At the PBEsol ΔSCF on r2SCAN+rVV10 geometries level, a surface Zn atom (bonded to 3 O, and to N of the adsorbate; 1.6 Å below the adsorbate-free surface's top heavy atom) beside intact adsorbed HNMe2 on bare amorphous InGaZnO4 (coverage 0.86 per nm²) (remark: its lab check passed, but had no case like this; one small patch, and a learned potential made the glass; its calibration, in a metal, may not carry over) shows a core-level Zn 2p3/2 binding energy (from the vacuum level of the adsorbate-free surface, calibrated to one measured line) of 1027.21 eV.

According to r2SCAN ΔSCF on r2SCAN+rVV10 geometries, a surface Zn atom (bonded to 4 O; 2.6 Å below the surface's top heavy atom; one of 8 alike) of hydroxylated wurtzite ZnO(10-10), with 3.0 terminal OH, 3.0 bridging OH and 3.0 H2O per nm² (remark: its calibration, in a metal, may not carry over) has a core-level Zn 2p3/2 binding energy (from the vacuum level, calibrated to one measured line) of 1025.92 eV.